Computed values

| crystal | symmetry | functional | result |
|---|---|---|---|
| rhombohedral Ti2V3Mn | No. 166 | r²SCAN | V quadrupolar coupling constant CQ (absolute value) 2.35 MHz; highest pure quadrupole resonance frequency of vanadium 0.503 MHz; manganese electric field gradient (Vzz) 3.84 ×10²¹ V/m²; manganese electric field gradient (EFG) asymmetry parameter 0.00; Mn quadrupolar coupling constant CQ (absolute value) 30.6 MHz; highest pure quadrupole resonance frequency of manganese 9.19 MHz |
| orthorhombic Li2GeSiS4 | No. 31 | r²SCAN | Ge quadrupolar coupling constant CQ (absolute value) 44.6 MHz; highest pure quadrupole resonance frequency of germanium 7.18 MHz; silicon electric field gradient (Vzz) 1.68 ×10²¹ V/m²; silicon electric field gradient (EFG) asymmetry parameter 0.67 |
| Cs2LiCuF6 | P-3m1 | r²SCAN | Li quadrupolar coupling constant CQ (absolute value) 0.092 MHz; highest pure quadrupole resonance frequency of lithium 0.046 MHz; copper electric field gradient (Vzz) 0.193 ×10²¹ V/m²; copper electric field gradient (EFG) asymmetry parameter 0.00; Cu quadrupolar coupling constant CQ (absolute value) 1.03 MHz; highest pure quadrupole resonance frequency of copper 0.513 MHz |
| BaMnSe3 | C2/c | r2SCAN+rVV10 | Mn quadrupolar coupling constant CQ (absolute value) 11.2 MHz; highest pure quadrupole resonance frequency of manganese 3.13 MHz |
| trigonal SrMn(PO4)2 | No. 147 | r2SCAN+U | Mn quadrupolar coupling constant CQ (absolute value) 9.47 MHz; highest pure quadrupole resonance frequency of manganese 2.84 MHz; phosphorus electric field gradient (Vzz) -2.57 ×10²¹ V/m²; phosphorus electric field gradient (EFG) asymmetry parameter 0.00 |
| tetragonal CaScCr2O8 | No. 119 | r2SCAN+U | Sc quadrupolar coupling constant CQ (absolute value) 19.3 MHz; highest pure quadrupole resonance frequency of scandium 4.15 MHz |
| monoclinic Ag3NiBr2F6 | No. 12 | r2SCAN+U | Br quadrupolar coupling constant CQ (absolute value) 218 MHz; highest pure quadrupole resonance frequency of bromine 119 MHz |
| rhombohedral Li2PtI6 | No. 148 | r2SCAN+rVV10 | I quadrupolar coupling constant CQ (absolute value) 1289 MHz; highest pure quadrupole resonance frequency of iodine 386 MHz |
| Zr4CoAl | I422 | r²SCAN | Co quadrupolar coupling constant CQ (absolute value) 2.92 MHz; highest pure quadrupole resonance frequency of cobalt 0.626 MHz; aluminum electric field gradient (Vzz) 1.17 ×10²¹ V/m²; aluminum electric field gradient (EFG) asymmetry parameter 0.00; Al quadrupolar coupling constant CQ (absolute value) 4.15 MHz; highest pure quadrupole resonance frequency of aluminum 1.25 MHz |
| Ba3InTi2O9 | P-3m1 | r²SCAN | Ti quadrupolar coupling constant CQ (absolute value) 2.93 MHz; highest pure quadrupole resonance frequency of titanium 0.629 MHz |
| Mg2Al3Ge | R-3m | r²SCAN | Al quadrupolar coupling constant CQ (absolute value) 4.01 MHz; highest pure quadrupole resonance frequency of aluminum 1.16 MHz; germanium electric field gradient (Vzz) -2.10 ×10²¹ V/m²; germanium electric field gradient (EFG) asymmetry parameter 0.00; Ge quadrupolar coupling constant CQ (absolute value) 9.94 MHz; highest pure quadrupole resonance frequency of germanium 1.66 MHz |
| tetragonal SrScPd2 | No. 123 | r²SCAN | Sc quadrupolar coupling constant CQ (absolute value) 10.2 MHz; highest pure quadrupole resonance frequency of scandium 2.19 MHz; palladium electric field gradient (Vzz) -2.20 ×10²¹ V/m²; palladium electric field gradient (EFG) asymmetry parameter 0.00; Pd quadrupolar coupling constant CQ (absolute value) 35.0 MHz; highest pure quadrupole resonance frequency of palladium 10.5 MHz |
| tetragonal Sc2ZrRh3 | No. 123 | r²SCAN | Zr quadrupolar coupling constant CQ (absolute value) 2.33 MHz; highest pure quadrupole resonance frequency of zirconium 0.700 MHz |
| Y6Sb2AsSe3 | C2/m | r2SCAN+rVV10 | As quadrupolar coupling constant CQ (absolute value) 13.4 MHz; highest pure quadrupole resonance frequency of arsenic 7.35 MHz |
| tetragonal ThMgSi2 | No. 141 | r²SCAN | Mg quadrupolar coupling constant CQ (absolute value) 1.34 MHz; highest pure quadrupole resonance frequency of magnesium 0.397 MHz |
| BS2F3 | C2/c | r2SCAN+rVV10 | S quadrupolar coupling constant CQ (absolute value) 44.7 MHz; highest pure quadrupole resonance frequency of sulfur 23.4 MHz |
| K2Li2US4 | C2/m | r²SCAN | Li quadrupolar coupling constant CQ (absolute value) 0.036 MHz; highest pure quadrupole resonance frequency of lithium 0.018 MHz |
| SrZrP2 | R-3m | r²SCAN | Zr quadrupolar coupling constant CQ (absolute value) 6.80 MHz; highest pure quadrupole resonance frequency of zirconium 2.04 MHz; phosphorus electric field gradient (Vzz) -0.58 ×10²¹ V/m²; phosphorus electric field gradient (EFG) asymmetry parameter 0.00 |
| trigonal SrTi(AsO4)2 | No. 147 | r²SCAN | Ti quadrupolar coupling constant CQ (absolute value) 8.93 MHz; highest pure quadrupole resonance frequency of titanium 1.91 MHz; arsenic electric field gradient (Vzz) -7.78 ×10²¹ V/m²; arsenic electric field gradient (EFG) asymmetry parameter 0.00; As quadrupolar coupling constant CQ (absolute value) 58.5 MHz; highest pure quadrupole resonance frequency of arsenic 29.2 MHz |
| orthorhombic Ca2LaZn4Si4 | No. 71 | r²SCAN | La quadrupolar coupling constant CQ (absolute value) 14.0 MHz; highest pure quadrupole resonance frequency of lanthanum 2.79 MHz |
| Hg3RuO2F6 | P-3m1 | r2SCAN+rVV10 | O quadrupolar coupling constant CQ (absolute value) 7.10 MHz; highest pure quadrupole resonance frequency of oxygen 2.13 MHz; fluorine electric field gradient (Vzz) 13.5 ×10²¹ V/m²; fluorine electric field gradient (EFG) asymmetry parameter 0.45 |
| trigonal KTlMgBr6 | No. 163 | r2SCAN+rVV10 | Br quadrupolar coupling constant CQ (absolute value) 181 MHz; highest pure quadrupole resonance frequency of bromine 98.6 MHz |
| monoclinic C14H14ClNO5 | No. 4 | r2SCAN+rVV10 | Cl quadrupolar coupling constant CQ (absolute value) 69.2 MHz; highest pure quadrupole resonance frequency of chlorine 34.6 MHz |
| tetragonal Ba2In4Ga3Ge | No. 115 | r²SCAN | Ge quadrupolar coupling constant CQ (absolute value) 46.8 MHz; highest pure quadrupole resonance frequency of germanium 7.81 MHz |